Simulation summary

According to optB88-vdW//r²SCAN+rVV10, the reaction O-H* + SiH3(nBu) → O-SiH2(nBu)* + H2 (SiH3(nBu) = butylsilane) on amorphous HfO2 with 6.7 OH per nm² (1.19 nm² cell) (remark: not checked against measurements; one patch of a glass that a learned potential made) has an energy change of reaction from isolated reactants to adsorbed products of -1.45 eV, a reaction energy to the fully separated products, referenced to the separated reactants of -1.36 eV, a ΔE_rxn (separated reactants → separated products, surface annealed) of -1.54 eV and a product desorption energy of 0.10 eV.